Computed values

## InP (indium(III) phosphide) (F-43m), Ga_P at the P core of the 90° Shockley partial dislocation, Burgers vector 1/6⟨112⟩, line along ⟨110⟩, glide plane (111), core structure: glide set, with the double-period reconstruction, one defect per 16.7 Å of line
r2SCAN results
d_min(Ga–X) in bulk, X = any neighboring atom, charge state 0: 2.62 angstrom
Löwdin charge of Ga in the bulk, charge state 0: -0.33 e
local magnetic moment of Ga in the bulk host, charge state 0 (Hirshfeld partitioning): 0.50 Bohr magnetons
bulk defect relaxation volume (q = 0): 8.8 Å³